{"compound": "tetragonal Lu2AsO2", "space_group": "No. 139", "method": "WC", "remark": "doubtful: it includes the strain energy of another functional's geometry", "formation energy [eV per atom]": -2.67}
{"compound": "trigonal BaBiAsO6", "space_group": "No. 149", "method": "r2SCAN", "formation energy [eV per atom]": -1.72}
{"compound": "orthorhombic Ti3Rh", "space_group": "No. 63", "method": "r2SCAN", "formation energy [eV per atom]": -0.47}
{"compound": "tetragonal ScTiRu6B", "space_group": "No. 129", "method": "PBEsol", "formation energy [eV per atom]": -0.26}